crystal	symmetry	case	theory	remark	result
wurtzite-structure GaN with 41.7% of its cation sites occupied by Sc	-	film orientation (0001), -2% biaxial strain, Ga28Sc20N48 simulation cell, one quasi-random structure	r²SCAN+rVV10	this method missed its lab check	optical permittivity perpendicular to c 5.77; optical permittivity along c 5.96
H/InN(0001), with the reaction site excluded from the H coverage	-	reaction GaH(g) + NH2* → NH(GaH2)* (insertion in a surface bond) at a surface In atom, three out of four top-layer atoms carry H, as does an In next to the site, 1.30 nm² simulation cell	r²SCAN+rVV10	the surface rearranged as it relaxed	length of the new Ga-N bond in the product 1.83 Å; length of the new Ga-H bond in the product 1.81 Å
clean Si(001)-(2×1) surface	-	reaction AsH2C(CH3)3(g) → AsHC(CH3)3* + H* (dissociative adsorption) at facing atoms of two dimer rows (bare Si and bare Si), 2.36 nm² surface cell	rev-vdW-DF2//r²SCAN+rVV10	not checked against measurements	adsorption energy before reaction (negative if bound) -1.36 eV
dehydrated a-SiO2 (strained, exposed Si sites, 1.4 free OH nm⁻²)	-	C atom (in C3H9HfO3; bonded to 3 H and O; C-O 1.40 Å; one of 2 alike) of reacted Hf(OMe)4 (split into C3H9HfO3 (on O and Si) and CH3O (on Si)), areal coverage of 0.69 per square nanometer	PBEsol ΔSCF on r²SCAN+rVV10 geometries	its lab check passed, but had no case like this; one small patch, and a learned potential made the glass; the surface is metastable, as it has a lower form; other products may be lower	core-level C 1s binding energy (from the vacuum level of the adsorbate-free surface, calibrated to one measured line) 291.62 eV
hydrolysis of the Ge-Ge bond in Ge(GeH3)2(OH)-GeH3 (a cluster model of germanium) in aqueous solution	-	microsolvated by 3 additional waters, in pure water, direct adduct-free channel	r²SCAN-D4/SMD//B3LYP-D4	this method missed its lab check; the change with temperature is unreliable; rough, as its top isn't a saddle; ωB97M-V's barriers for Ge and SiGe are far above those from measured etch rates	log10 of the Eyring rate per bond in s⁻¹ (80 °C, in pure water) -9.5; log10 of the Eyring rate per bond in s⁻¹ (160 °C, in pure water) -6.9
amorphous indium gallium zinc oxide with an atomic ratio of In:Ga:Zn = 3:1:1	-	O atom (neighbours Ga at 1.92 Å (which has 4 O), Zn at 1.99 Å (4 O), In at 2.15 Å (5 O), In at 2.48 Å (6 O); 2.55 Å from the defect) at an O vacancy (charge 0; the missing O was bonded to 2 In, 1 Ga and 1 Zn; nearest metals In at 1.4 Å, Ga at 1.7 Å, Zn at 2.5 Å, In at 2.5 Å and In at 3.7 Å)	r²SCAN with half a core hole	such values missed their lab check; a learned potential made the glass	shift of the onset of the O K-edge absorption (relative to the same atom without the defect) -0.16 eV; shift of the centroid of the O K-edge absorption (relative to the same atom without the defect) -0.30 eV
m-hafnium dioxide	-	Ru substitutional on Hf, charge 0, spin 1, about C1 symmetry, nucleus: O with 3 Hf at 2.08 to 2.14 Å, 2.68 Å from the atom with the most spin	r²SCAN on HSE06 geometries	-	quadrupole coupling eQVzz/h of ¹⁷O 1.31 MHz; net spin on the atom (in its Voronoi cell) 0.050 electrons
addition reaction MoO2Cl2 + HCl → MoO(OH)Cl3 in the gas phase	-	-	PBE0-D3(BJ)//ωB97X-D3(BJ)	not checked against measurements	reaction enthalpy at 298 K 1.6 kJ/mol
amorphous In-Zn oxide (In:Zn = 1:3)	-	O atom (bonded to 4 In at 2.16 to 2.32 Å), defect-free, quenched sample 1	LAK on r²SCAN geometries	such values missed their lab check; a learned potential made the glass	quadrupole coupling C_Q of ¹⁷O -2.07 MHz
NH2/NH-terminated amorphous Si3N4 (4.3 NH2/nm², 4.3 NH/nm²)	-	reaction [C4H10N]H* + Ru(EtCp)2 → [C4H10N]Ru(EtCp)* + EtCpH (Ru(EtCp)2 = bis(ethylcyclopentadienyl)ruthenium) at a full inhibitor layer of butylamine (bound by BuNH2 → C4H11N*; 1.7 per nm²), 1.16 nm² supercell, gas pressure 10 Pa	transition-state theory on HSE06-D3(BJ)//r²SCAN+rVV10	not checked against measurements; a spectator ligand has slipped on or left its metal; an unconfirmed saddle; its edge-sharing tetrahedra may be unusually reactive; one patch of a glass that a learned potential made; other bonds change too; the slab has a lower form; with estimated vibrations	log10 of the rate constant of the reaction from the adsorbed state in s⁻¹ (250 °C) -22.1
amorphous indium gallium zinc oxide with an atomic ratio of In:Ga:Zn = 1:1:2	-	O atom (bonded to 1 In, 1 Ga and 1 Zn; 3.79 Å from the defect) at interstitial H (charge +1; as a hydroxyl; nearest metals Ga at 2.4 Å, Zn at 2.5 Å, Ga at 3.2 Å, In at 3.3 Å and In at 3.6 Å)	HSE06 on r²SCAN geometries	such values missed their lab check; a learned potential made the glass	quadrupole coupling C_Q of ¹⁷O 4.08 MHz
ionizing electron–B(CF3)2 collision in the gas phase that yields the B(CF3) cation, a neutral CF3 fragment and 2 free electrons	-	-	r²SCAN-D4//ωB97X-D3(BJ)	not checked against measurements	thermochemical threshold energy at 0 K 13.26 eV
tetragonal (P42/nmc) Hf0.5Zr0.5O2 with Er on 6.25% of the cation sites and compensating vacancies on 1.56% of the O sites	-	clamped to the polar phase's (001) plane at 0% biaxial strain, in its own lowest orientation, one quasi-random Hf15Zr15Er2O63 cell	r²SCAN+rVV10	the tetragonal cell is distorted, and is tetragonal only on average	effective coordination number of O 3.3; mean bond length of O 2.146 Å
reaction Rh(cod)(Cp)* + H* → Rh(cod)* + CpH* on Rh(111)	-	cod: 1,5-cyclooctadiene	RPBE//rev-vdW-DF2	this method puts whole depositions too far uphill	reaction energy (each species adsorbed separately) -0.90 eV
pentatitanium trisilicide	P63/mcm	Co substitutional on Si	PBEsol on r²SCAN geometries	-	magnetic moment of Co 0.0 μB
reaction NH3* → NH2* + H* on Ru(0001) precovered with 1.3 chd per nm²	-	1.59 nm² cell, chd: 1,3-cyclohexadiene	r²SCAN+rVV10//rev-vdW-DF2	not checked against measurements; the search may have missed a lower arrangement of the layer	reaction energy (each species adsorbed separately) -0.27 eV
AlBr adsorbed on Mo(321)	-	-	detailed balance with unit sticking on optB88-vdW//rev-vdW-DF2	the same calculation in rev-vdW-DF2 missed its lab check on binding energies; some starts fell apart, so it may be short-lived	log10 of the desorption rate constant in s⁻¹ (200 °C) -22.0; log10 of the desorption rate constant in s⁻¹ (300 °C) -15.4; log10 of the desorption rate constant in s⁻¹ (400 °C) -10.7
reaction HBr* + O* → OH* + Br* on Mo/N-terminated β-Mo2N(001)	-	-	harmonic transition-state theory on rev-vdW-DF2	this method missed its lab check on barriers; no saddle, as the path falls straight to the products	log10 of the forward rate constant in s⁻¹ (200 °C, per site at unit coverages) 11.9; log10 of the forward rate constant in s⁻¹ (300 °C, per site at unit coverages) 12.1; log10 of the forward rate constant in s⁻¹ (400 °C, per site at unit coverages) 12.2; log10 of the backward rate constant in s⁻¹ (300 °C, per site at unit coverages) -2.8
amorphous indium gallium zinc oxide with an atomic ratio of In:Ga:Zn = 10:1:1	-	O atom (bonded to 5 In; to 4 In without the defect; 3.07 Å from the defect) at an O vacancy (charge 0; the missing O was bonded to 3 In; nearest metals In at 1.3 Å, In at 1.9 Å, In at 2.5 Å, In at 3.6 Å and In at 3.6 Å)	r2SCAN	such values missed their lab check; a learned potential made the glass; includes a lasting rearrangement of the glass	quadrupole coupling C_Q of ¹⁷O -1.29 MHz; field-gradient asymmetry η 0.88
amorphous In-Ga-Zn oxide (In:Ga:Zn = 1:3:2)	-	O atom (bonded to 2 In and 2 Ga; 3.56 Å from the defect) at an O vacancy holding one H (charge +1; as H on metal; the missing O was bonded to 2 In, 1 Ga and 1 Zn; nearest metals In at 2.1 Å, In at 2.2 Å, Ga at 2.2 Å, Zn at 2.6 Å and Zn at 3.6 Å)	r2SCAN	such values missed their lab check; a learned potential made the glass	quadrupole coupling C_Q of ¹⁷O 2.82 MHz; field-gradient asymmetry η 0.30
gas-phase reaction GeH3(OMe) → GeH2(OMe) + H	-	-	ωB97M-V//PBE0-D3(BJ)	-	bond dissociation enthalpy at 298 K 343.0 kJ/mol; Gibbs energy of reaction at 298 K and 1 bar 306 kJ/mol; Gibbs energy of reaction at 500 K and 1 bar 281 kJ/mol; Gibbs energy of reaction at 700 K and 1 bar 255 kJ/mol
V(O)H⁺ formation from gas-phase V(O)H2 (e⁻ + V(O)H2 → V(O)H⁺ + H + 2e⁻)	-	-	B2GP-PLYP-D3(BJ)//ωB97X-D3(BJ)	not checked against measurements	thermochemical threshold energy at 0 K 10.42 eV
gaseous CoO(OH)2	-	name: dihydroxooxocobalt	r²SCAN-D4//ωB97X-D3(BJ)	the doublet is spin-contaminated, so the true gap may differ much	electronic energy of the doublet relative to the quartet 0.77 eV
formation of SiCl3 and NH3 from SiHCl3 and NH2 via gas-phase abstraction	-	-	ωB97M-V//ωB97X-D3(BJ)	this method missed its lab check on activation energies	activation enthalpy at 298 K (from separated reactants, doublet path) 15.1 kJ/mol
niobium(III) nitride	P-6m2	vacancy-assisted Al migration, N sublattice, paired with V_N, rich limits at the elemental references or the onset of spontaneous vacancy formation, other compounds not considered	PBEsol on r²SCAN geometries	the same calculation in r2SCAN missed its lab check; an upper bound; diffusion in real samples may be far faster	activation energy of diffusion with equilibrium vacancies (Nb-rich) 4.60 eV; activation energy of diffusion with equilibrium vacancies (N-rich) 7.26 eV
Mn-doped Σ7 (321)[-111] symmetric tilt grain boundary of fcc Ir	-	taking the place of iridium atoms, 3.62 solute atoms per square nanometre	PBEsol + Landauer transport	the same calculation in r2SCAN missed its lab check on pure metals' clean boundaries; what a magnetic solute adds depends strongly on the functional; may not be converged	specific resistance of one spin channel alone (spin up) 1.58 fΩ m²; specific resistance of one spin channel alone (spin down) 1.77 fΩ m²
gas-phase dissociative electron attachment e⁻ + CF2=CH → CF2 + CH⁻	-	parent molecule: 2,2-difluorovinyl radical	r²SCAN-D4//ωB97X-D3(BJ)	not checked against measurements	thermochemical threshold energy at 0 K 3.84 eV
Sn interstitial inside the layer of free-standing monolayer 1T-SnSe2	-	-	r²SCAN+rVV10	depends on the cell's size; the same atoms are lower as another defect; such values missed their lab check	transition level above valence band (+1/0) 0.70 eV; transition level below conduction band (+1/0) 0.40 eV; transition level relative to the vacuum level (+1/0) -5.63 eV
gaseous SnH2(vinyl)	-	name: dihydrido(vinyl)tin	ωB97M-V//ωB97X-D3(BJ)	not checked against measurements	vertical ionization energy 7.75 eV; adiabatic ionization energy 6.97 eV; vertical electron affinity 1.23 eV; adiabatic electron affinity 1.87 eV; anion vertical detachment energy 2.38 eV
N on O's site in amorphous Ga-Zn oxide (Ga:Zn = 1:2)	-	at an O site originally bonded to Ga at 1.87 Å, Zn at 1.99 Å, Zn at 2.20 Å, Zn at 2.21 Å, Fermi level at the conduction band minimum, against ½N2 and ½O2	HISS	a learned potential made the glass; not checked against measurements, and a related check on crystals missed; one site in one model	formation energy (charge +1) 6.51 eV; formation energy (charge -1) 2.98 eV
Σ3 (11-1)/(-1-15) asymmetric tilt grain boundary about [1-10] in RuAl (CsCl structure)	-	-	r2SCAN	not checked against measurements	work of separation 4.33 J/m²
dipalladium silicide	P-62m	one O atom captured by the Pd monovacancy, lowest-energy Pd site, O coordinated to 2 Si	r2SCAN	not checked against measurements; the whole cell distorts, so it may depend much on the cell's size	binding energy of interstitial O to the vacancy (positive if they attract, without zero-point energy) 1.14 eV; binding energy of interstitial O to the vacancy (positive if they attract, with zero-point energy) 1.13 eV